r2SCAN+rVV10 run on w-GaN:Lu with Lu at 33.3% of cation sites, (0001) film, ε_xx = ε_yy = +2%, single SQS cell (Ga32Lu16N48) finished: CN_eff(Ga) = 3.9, mean bond distance of Ga to its bonded neighbours = 1.983 Å, CN_eff(Lu) = 4.1, mean bond distance of Lu to its bonded neighbours = 2.189 Å, CN_eff(N) = 3.7, mean bond distance of N to its bonded neighbours = 2.028 Å